Simulation summary

compound  space group  functional  result
scandium titanium nitride (Sc₅TiN₆)  C2/m  r2SCAN  Sc 3d contribution to N(EF) in states per eV per Sc atom 0.18; Ti 3d contribution to N(EF) in states per eV per Ti atom 0.51; N 2p contribution to N(EF) in states per eV per N atom 0.045
Ba₃Zn₂Ga₄ intermetallic  P-6m2  r2SCAN  Ba 5d contribution to N(EF) in states per eV per Ba atom 0.49; Zn 3d contribution to N(EF) in states per eV per Zn atom 0.009; Ga 4s contribution to N(EF) in states per eV per Ga atom 0.013; Ga 4p contribution to N(EF) in states per eV per Ga atom 0.44
Mg₄Sn intermetallic  Imma  r2SCAN  Sn 5s contribution to N(EF) in states per eV per Sn atom 0.033; Sn 5p contribution to N(EF) in states per eV per Sn atom 0.28
Mg₆PdPt intermetallic  R-3m  r2SCAN  Pd 4d contribution to N(EF) in states per eV per Pd atom 0.11; Pt 5d contribution to N(EF) in states per eV per Pt atom 0.19
Nb6FePd  I4/mmm  r2SCAN  Nb 4d contribution to N(EF) in states per eV per Nb atom 0.93; Fe 3d contribution to N(EF) in states per eV per Fe atom 0.87; Pd 4d contribution to N(EF) in states per eV per Pd atom 0.51
Hf₃FeRu₂ intermetallic  P4/mmm  r2SCAN  Hf 5d contribution to N(EF) in states per eV per Hf atom 0.19; Fe 3d contribution to N(EF) in states per eV per Fe atom 0.27; Ru 4d contribution to N(EF) in states per eV per Ru atom 0.13
ZnGa₄Bi intermetallic  C2/m  r2SCAN  Zn 3d contribution to N(EF) in states per eV per Zn atom 0.009; Ga 4s contribution to N(EF) in states per eV per Ga atom 0.039; Ga 4p contribution to N(EF) in states per eV per Ga atom 0.18; Bi 6s contribution to N(EF) in states per eV per Bi atom 0.017; Bi 6p contribution to N(EF) in states per eV per Bi atom 0.24
calcium palladium gold arsenide (Ca₂Pd₃AuAs₄)  P-4m2  r2SCAN  Ca 3d contribution to N(EF) in states per eV per Ca atom 0.14; Pd 4d contribution to N(EF) in states per eV per Pd atom 0.23; Au 5d contribution to N(EF) in states per eV per Au atom 0.12; As 4s contribution to N(EF) in states per eV per As atom 0.036; As 4p contribution to N(EF) in states per eV per As atom 0.32
strontium platinum zinc silicide (Sr₂Pt₃ZnSi₄)  P-4m2  r2SCAN  Sr 4d contribution to N(EF) in states per eV per Sr atom 0.37; Pt 5d contribution to N(EF) in states per eV per Pt atom 0.24; Zn 3d contribution to N(EF) in states per eV per Zn atom 0.017; Si 3p contribution to N(EF) in states per eV per Si atom 0.41
YMgCo₂Ni₂ intermetallic  Imm2  r2SCAN  Y 4d contribution to N(EF) in states per eV per Y atom 0.30; Co 3d contribution to N(EF) in states per eV per Co atom 0.56; Ni 3d contribution to N(EF) in states per eV per Ni atom 0.27
hafnium titanium nickel arsenide (HfTi₂Ni₄As₄)  Pm  r2SCAN  Hf 5d contribution to N(EF) in states per eV per Hf atom 0.19; Ti 3d contribution to N(EF) in states per eV per Ti atom 0.41; Ni 3d contribution to N(EF) in states per eV per Ni atom 0.16; As 4s contribution to N(EF) in states per eV per As atom 0.004; As 4p contribution to N(EF) in states per eV per As atom 0.059
holmium nickel boride (HoNi₂B₂)  C2/c  r2SCAN  Ho 5d contribution to N(EF) in states per eV per Ho atom 0.53; Ni 3d contribution to N(EF) in states per eV per Ni atom 0.46; B 2p contribution to N(EF) in states per eV per B atom 0.29
Sc₄Ru₂RhSn intermetallic  R-3m  r2SCAN  Sc 3d contribution to N(EF) in states per eV per Sc atom 0.23; Ru 4d contribution to N(EF) in states per eV per Ru atom 0.29; Rh 4d contribution to N(EF) in states per eV per Rh atom 0.21; Sn 5s contribution to N(EF) in states per eV per Sn atom 0.026; Sn 5p contribution to N(EF) in states per eV per Sn atom 0.17
Mn2Pd3Au3  Immm  r2SCAN  Mn 3d contribution to N(EF) in states per eV per Mn atom 0.15; Pd 4d contribution to N(EF) in states per eV per Pd atom 0.19; Au 5d contribution to N(EF) in states per eV per Au atom 0.045
Cs3GaTe4  Imm2  r²SCAN+rVV10  Ga 4s contribution to N(EF) in states per eV per Ga atom 0.001; Ga 4p contribution to N(EF) in states per eV per Ga atom 0.007; Te 5s contribution to N(EF) in states per eV per Te atom 0.014; Te 5p contribution to N(EF) in states per eV per Te atom 0.77
LaNi₂Ga₄ intermetallic  Pnma  r2SCAN  La 5d contribution to N(EF) in states per eV per La atom 0.49; La 4f contribution to N(EF) in states per eV per La atom 0.079; Ni 3d contribution to N(EF) in states per eV per Ni atom 0.38; Ga 4s contribution to N(EF) in states per eV per Ga atom 0.030; Ga 4p contribution to N(EF) in states per eV per Ga atom 0.24
Ba₆PdAg₂Au intermetallic  P2₁/c  r2SCAN  Ba 5d contribution to N(EF) in states per eV per Ba atom 0.72; Pd 4d contribution to N(EF) in states per eV per Pd atom 0.057; Ag 4d contribution to N(EF) in states per eV per Ag atom 0.016; Au 5d contribution to N(EF) in states per eV per Au atom 0.026
hafnium zinc germanide (Hf₂ZnGe₂)  C2/m  r2SCAN  Hf 5d contribution to N(EF) in states per eV per Hf atom 0.42; Zn 3d contribution to N(EF) in states per eV per Zn atom 0.008; Ge 4s contribution to N(EF) in states per eV per Ge atom 0.012; Ge 4p contribution to N(EF) in states per eV per Ge atom 0.055
Ti2FePd9  P4/mmm  r2SCAN  Ti 3d contribution to N(EF) in states per eV per Ti atom 0.25; Fe 3d contribution to N(EF) in states per eV per Fe atom 0.30; Pd 4d contribution to N(EF) in states per eV per Pd atom 0.18
YCo2RuC  P4/mmm  r2SCAN  Y 4d contribution to N(EF) in states per eV per Y atom 0.072; Co 3d contribution to N(EF) in states per eV per Co atom 0.67; Ru 4d contribution to N(EF) in states per eV per Ru atom 0.53; C 2p contribution to N(EF) in states per eV per C atom 0.096
ScZn₄ intermetallic  I4/mmm  r2SCAN  Sc 3d contribution to N(EF) in states per eV per Sc atom 1.20; Zn 3d contribution to N(EF) in states per eV per Zn atom 0.009
NiRhZn intermetallic  P-3m1  r2SCAN  Ni 3d contribution to N(EF) in states per eV per Ni atom 0.56; Rh 4d contribution to N(EF) in states per eV per Rh atom 0.48; Zn 3d contribution to N(EF) in states per eV per Zn atom 0.015
Mg₅In₄ intermetallic  I4/mmm  r2SCAN  In 5s contribution to N(EF) in states per eV per In atom 0.12; In 5p contribution to N(EF) in states per eV per In atom 0.44
Pd₉Au₂Sn intermetallic  P4/mmm  r2SCAN  Pd 4d contribution to N(EF) in states per eV per Pd atom 0.93; Au 5d contribution to N(EF) in states per eV per Au atom 0.14; Sn 5s contribution to N(EF) in states per eV per Sn atom 0.089; Sn 5p contribution to N(EF) in states per eV per Sn atom 0.19
Ca₃In₄Sn intermetallic  Cmcm  r2SCAN  Ca 3d contribution to N(EF) in states per eV per Ca atom 0.36; In 5s contribution to N(EF) in states per eV per In atom 0.075; In 5p contribution to N(EF) in states per eV per In atom 0.24; Sn 5s contribution to N(EF) in states per eV per Sn atom 0.024; Sn 5p contribution to N(EF) in states per eV per Sn atom 0.25
U₂OsAl₃ intermetallic  P6₃/mmc  r2SCAN  U 6d contribution to N(EF) in states per eV per U atom 0.36; U 5f contribution to N(EF) in states per eV per U atom 1.67; Os 5d contribution to N(EF) in states per eV per Os atom 0.27; Al 3p contribution to N(EF) in states per eV per Al atom 0.14
Rb₂Sc(IO₃)₆  R-3  r2SCAN  Sc 3d contribution to N(EF) in states per eV per Sc atom 0.024; I 5p contribution to N(EF) in states per eV per I atom 0.10; O 2p contribution to N(EF) in states per eV per O atom 0.43
yttrium palladium germanide (Y₃Pd₄Ge₄)  Immm  r2SCAN  Y 4d contribution to N(EF) in states per eV per Y atom 0.65; Pd 4d contribution to N(EF) in states per eV per Pd atom 0.39; Ge 4s contribution to N(EF) in states per eV per Ge atom 0.022; Ge 4p contribution to N(EF) in states per eV per Ge atom 0.54
lanthanum nickel protactinium sulfide (La₂NiPaS₅)  Cmc2₁  r2SCAN  La 5d contribution to N(EF) in states per eV per La atom 0.079; La 4f contribution to N(EF) in states per eV per La atom 0.020; Ni 3d contribution to N(EF) in states per eV per Ni atom 0.30; Pa 6d contribution to N(EF) in states per eV per Pa atom 0.11; Pa 5f contribution to N(EF) in states per eV per Pa atom 0.46; S 3p contribution to N(EF) in states per eV per S atom 0.028
AgIn2Ga  P4/mmm  r2SCAN  Ag 4d contribution to N(EF) in states per eV per Ag atom 0.044; In 5s contribution to N(EF) in states per eV per In atom 0.11; In 5p contribution to N(EF) in states per eV per In atom 0.32; Ga 4s contribution to N(EF) in states per eV per Ga atom 0.12; Ga 4p contribution to N(EF) in states per eV per Ga atom 0.25
ScRh2Ga3  Cmcm  r2SCAN  Sc 3d contribution to N(EF) in states per eV per Sc atom 0.53; Rh 4d contribution to N(EF) in states per eV per Rh atom 0.37; Ga 4s contribution to N(EF) in states per eV per Ga atom 0.036; Ga 4p contribution to N(EF) in states per eV per Ga atom 0.23
Nb₆InSn intermetallic  Pm-3  r2SCAN  Nb 4d contribution to N(EF) in states per eV per Nb atom 1.66; In 5s contribution to N(EF) in states per eV per In atom 0.035; In 5p contribution to N(EF) in states per eV per In atom 0.52; Sn 5s contribution to N(EF) in states per eV per Sn atom 0.039; Sn 5p contribution to N(EF) in states per eV per Sn atom 0.38